Computed values

Task: estimate the r2SCAN meta-GGA result for half-Heusler zirconium nickel tin.
Answer: magnetic moment 0.0 μ_B/atom

Q: What does r2SCAN meta-GGA give for Tm2Ni4InGa (Pmm2) (remark: 4f moments left out)?
A: The magnetic moment is 0.0 μ_B/atom.

Q: What does DFT (PBE) give for Ba2Sr2Cu13 (No. 191)?
A: The magnetic moment is 0.0 μ_B/atom.

Task: estimate the r2SCAN meta-GGA result for PdZr2SnTe2 (No. 115).
Answer: magnetic moment 0.0 μ_B/atom

Q: What does rev-vdW-DF2 give for Na2PbZn3Cl12 (No. 162)?
A: The magnetic moment is 0.0 μ_B/atom.

Q: What does r2SCAN meta-GGA give for Pt4BiP6 (No. 15)?
A: The magnetic moment is 0.0 μ_B/atom.

Task: estimate the r2SCAN meta-GGA result for Be15GeS16 (No. 217).
Answer: magnetic moment 0.0 μ_B/atom

Q: What does r²SCAN+rVV10 give for Ba2Pt (No. 225)?
A: The magnetic moment is 0.0 μ_B/atom.